the aqueous equilibrium [Hf(OH)4(H2O)2] + HF ⇌ [HfF(OH)3(H2O)2] + H2O by PBE0-D3(BJ)/SMD//B3LYP-D4 with no outer waters (remark: not checked against measurements, and ωB97M-V/SMD's mean absolute error on binding constants is 8.1 log units) → log K value for the reaction at 25 °C 12.1
reaction [Hf(OH)₄(H₂O)₂] + CH₂O₂ ⇌ [Hf(CHO₂)(OH)₃(H₂O)₂] + H₂O in aqueous solution, ligand, in any protonation state: formate by PBE0-D3(BJ)/SMD//B3LYP-D4 with no outer waters (remark: not checked against measurements, and ωB97M-V/SMD's mean absolute error on binding constants is 8.1 log units) → log K value for the reaction at 25 °C 6.8
formation of [Sb(C₂H₄NO₂)(OH)₂(H₂O)] from [Sb(OH)₃] and C₂H₅NO₂ in aqueous solution, ligand, in any protonation state: glycinate by ωB97M-V/C-PCM//B3LYP-D4 with no outer waters (remark: not checked against measurements, and ωB97M-V/SMD's mean absolute error on binding constants is 8.1 log units) → log K value for the reaction at 25 °C 1.8
formation of [TiO(C₂O₄)(OH)₂]²⁻ and 2 H₂O from [TiO(OH)₄]²⁻ and C₂H₂O₄ in aqueous solution, ligand, in any protonation state: oxalate by PBE0-D3(BJ)/SMD//B3LYP-D4 with no outer waters (remark: not checked against measurements, and ωB97M-V/SMD's mean absolute error on binding constants is 8.1 log units) → log K value for the reaction at 25 °C 28.4
formation of [NbF₅(H₂O)₂] from [NbF₄(OH)(H₂O)] and HF in aqueous solution by ωB97M-V/SMD//B3LYP-D4 with 12 explicit outer waters plus a DLPNO-CCSD(T) correction found without them (remark: not checked against measurements, and ωB97M-V/SMD's mean absolute error on binding constants is 1.8 log units; a species often fell apart among outer waters) → log K value for the reaction at 25 °C -0.2
ligand-exchange equilibrium [VO₂F(OH)]⁻ + HF ⇌ [VO₂F₂]⁻ + H₂O in water by PBE0-D3(BJ)/SMD//B3LYP-D4 with 12 explicit outer waters (remark: not checked against measurements, and ωB97M-V/SMD's mean absolute error on binding constants is 1.8 log units) → log K value for the reaction at 25 °C -0.4
reaction [WO₂(H₃SiO₄)(OH)(H₂O)₂] + H₄SiO₄ ⇌ [WO₂(H₃SiO₄)₂(H₂O)₂] + H₂O in aqueous solution, ligand, in any protonation state: silicate by r2SCAN-D4/SMD//B3LYP-D4 with 12 explicit outer waters (remark: not checked against measurements, and ωB97M-V/SMD's mean absolute error on binding constants is 1.8 log units) → log K value for the reaction at 25 °C -1.1
aqueous-phase complexation reaction Ge(C₂O₄)(OH)₂(H₂O)₂ + C₂H₂O₄ ⇌ Ge(C₂O₄)₂(H₂O)₂ + 2 H₂O, ligand, in any protonation state: oxalate by DLPNO-CCSD(T)/CBS//B3LYP-D4 plus ωB97M-V/SMD solvation with no outer waters (remark: not checked against measurements, and ωB97M-V/SMD's mean absolute error on binding constants is 8.1 log units) → log K value for the reaction at 25 °C 4.3
reaction [Sn(OH)₄(H₂O)₂] + H₄SiO₄ ⇌ [Sn(H₃SiO₄)(OH)₃(H₂O)₂] + H₂O in aqueous solution, ligand, in any protonation state: silicate by DLPNO-CCSD(T)/CBS//B3LYP-D4 plus ωB97M-V/SMD solvation with no outer waters (remark: not checked against measurements, and ωB97M-V/SMD's mean absolute error on binding constants is 8.1 log units) → log K value for the reaction at 25 °C 1.8
aqueous equilibrium [MoO3(OH)]⁻ + C9H7NO ⇌ [MoO3(C9H6NO)(H2O)]⁻, ligand, in any protonation state: 8-hydroxyquinolinate by LC-ωPBE-D3(BJ)/SMD//B3LYP-D4 with no outer waters (remark: not checked against measurements, and ωB97M-V/SMD's mean absolute error on binding constants is 8.1 log units) → log K value for the reaction at 25 °C -1.2
ligand-exchange equilibrium [SiO(OH)₃]⁻ + C₄H₆O₆ ⇌ [Si(C₄H₄O₆)(OH)₃]⁻ + H₂O in water, ligand, in any protonation state: L-tartrate by r2SCAN-D4/SMD//B3LYP-D4 with 12 explicit outer waters (remark: not checked against measurements, and ωB97M-V/SMD's mean absolute error on binding constants is 1.8 log units) → log K value for the reaction at 25 °C 3.1
formation of [GeCl₃(OH)₂]⁻ from [GeCl₂(OH)₃]⁻, Cl⁻ and H⁺ in aqueous solution with release of H₂O by ωB97M-V/SMD//B3LYP-D4 with no outer waters and a literature proton hydration energy (remark: not checked against measurements, and ωB97M-V/SMD's mean absolute error on binding constants is 8.1 log units) → log K value for the reaction at 25 °C 1.8, standard reaction free energy ΔG° at 25 °C -10.2 kJ mol⁻¹
complex formation equilibrium H₂O₂ + [RuO(H₂O)₅]²⁺ ⇌ [Ru(HO₂)(OH)(H₂O)₄]²⁺ + H₂O in aqueous medium, ligand, in any protonation state: peroxide by ωB97M-V/SMD//B3LYP-D4 with no outer waters (remark: not checked against measurements, and ωB97M-V/SMD's mean absolute error on binding constants is 8.1 log units) → log K value for the reaction at 25 °C 1.5, standard reaction free energy ΔG° at 25 °C -8.5 kJ mol⁻¹
aqueous-phase complexation reaction Ti(OH)₄(H₂O)₂ + C₃H₄O₄ ⇌ TiO(C₃H₂O₄)(H₂O)₃ + 2 H₂O, ligand, in any protonation state: malonate by ωB97M-V/C-PCM//B3LYP-D4 with no outer waters (remark: not checked against measurements, and ωB97M-V/SMD's mean absolute error on binding constants is 8.1 log units) → log K value for the reaction at 25 °C 5.5